Computed values

Within PBE, orthorhombic BeCd2SSe2 [Imm2, No. 44] is found to have an average volume per atom of 23.6 Å3/atom.
Within PBEsol, L11 NiCu is found to have an average volume per atom of 10.7 Å3/atom.